DFT results

DD-PBE0 on HSE06 geometries run on C (Fd3̄m), C–Be defect pair (Cᵢ–Be_C), -1 charge state, S = 1/2, symmetry close to C1 (remark: this charge is never the stable one) finished: total spin population on the Be atoms = 0.01 electrons, total spin population on the C atoms = 0.99 electrons